{"formula": "adsorbed 5-atom Bi cluster on hydroxylated monoclinic-phase HfO2(-111) carrying 2.3 terminal and 2.3 bridging OH per nm²", "case": "unreacted with the surface", "xc": "r2SCAN+rVV10", "remark": "this method missed its lab check; the flat form isn't level", "ΔE(upright or heaped − flat-lying) [eV]": -1.41}